Calculated properties

Within PBEsol ΔSCF on r²SCAN+rVV10 geometries, a surface W atom (bonded to 10 W, and to O and C of the adsorbate; level with the adsorbate-free surface's top heavy atom; one of 3 alike) beside intact adsorbed tricarbonyl(2,3-dimethylbutadiene)ruthenium on bare W(110) (coverage 0.88 per nm²) (remark: its lab check passed, but had no case like this; at best metastable, as a reacted form is lower) is found to have a core-level W 4f7/2 binding energy (from the Fermi level, calibrated to one measured line) of 31.38 eV and a core-level W 4f7/2 binding-energy shift (relative to the substrate's own line) of -0.01 eV.